Simulation summary

| crystal | case | functional | result |
|---|---|---|---|
| InF3(01-12) | top In atom (originally bonded to 6 F) carrying 1 DME (DME = 1,2-dimethoxyethane), 1.17 nm² cell | r²SCAN+rVV10 | net Bader charge on the In atom 2.23 e; total Bader charge of the ligands 0.14 e; outward relaxation of the In atom 0.15 Å; shortest bond distance from the In atom to the surface 2.08 Å; remaining back-bond count of the In atom to the surface 6 |
| monoclinic ZrO₂ | point defect In(Zr) | r2SCAN meta-GGA | Bader charge on In for defect charge state q = +1 2.03 e |